When trigonal HgZnS2 (P3m1, #156) (-2.4% biaxial strain in the (0001) plane) is calculated with HSE06@PBE, the computed direct band gap is 1.388 eV.